Simulation summary

According to PBEsol+SOC, MoRu2 (I4/mmm) has a theoretical VBM–CBM gap of 0.00 eV.